Calculated properties

crystal & symmetry & system & method & remark & isotropic ¹³C hyperfine coupling a [MHz] & axial ¹³C hyperfine coupling b (A∥ = a + 2b) [MHz] \\
\hline
4H-CSi & - & C$_{\mathrm{i}}$-B$_{\mathrm{C}}$, 4H polytype, charge 0, spin 1/2, on the quasi-cubic site of C, about Cs symmetry, nucleus: C with 4 Si at 1.88 to 1.91 Å, 2.99 Å from the atom with the most spin & r²SCAN on HSE06 geometries & this charge is never the stable one; in a test radical the isotropic part was over 25% off the all-electron value & 13.2 & 1.09 \\
C & Fd-3m & Cu on C's site, charge -2, spin 1/2, about Cs symmetry, nucleus: C with 4 C at 1.52 to 1.55 Å, 3.88 Å from the atom with the most spin & r²SCAN on HSE06 geometries & in a test radical the isotropic part was over 25% off the all-electron value & 10.2 & 1.08 \\